{"formula": "gas-phase reaction TiCp2Me2 + HF → TiCpMe2F + CpH", "xc": "transition-state theory on PBE0-D3(BJ)", "remark": "not checked against measurements; the barrier from the reactants' complex may be much higher", "log10 k_eff (s⁻¹) per molecule at 100 Pa co-reactant pressure and 200 °C": -4.0, "log10 k_eff (s⁻¹) per molecule at 100 Pa co-reactant pressure and 300 °C": -2.8, "log10 k_eff (s⁻¹) per molecule at 100 Pa co-reactant pressure and 400 °C": -1.9}